First-principles data

## tetragonal Ba-Ag-Sn compound BaAg₂Sn₂ (103) surface (I4/mmm), terminated by Ag over Sn
r2SCAN results
tensile surface stress averaged over directions: -0.3 N/m

## monoclinic Ca-La-Y compound CaLa₅Y₆ (001) surface (C2/m), terminated by a half layer of CaLa₂ over 3 Y
r2SCAN results
tensile surface stress averaged over directions: 0.3 N/m